Computed values

Task: estimate the vdW-DF3-opt1 result for Ba2TiRuO6 in Fm-3m.
Answer: density of states within about 0.4 eV of the Fermi level 0.540 states/eV per atom